DFT results

Al₂HfS₄ (space group #156) by HSE -> computed least direct gap 2.14 eV